DFT results

HSE06 run on 4H-SiC (P63mc), Al on Si's site next to Ge on Si's site, 4H polytype, charge 0, spin 1/2, on the hexagonal site of Si and the hexagonal site of Si, about C1 symmetry, nucleus: Al with 4 C at 1.96 to 2.01 Å, part of the defect, 2.01 Å from the atom with the most spin (remark: probably depends on the cell's size; the isotropic part lacks core polarization) finished: ²⁷Al isotropic hyperfine coupling constant = -32.9 MHz, ²⁷Al anisotropic hyperfine constant b (A∥ = a + 2b) = 7.59 MHz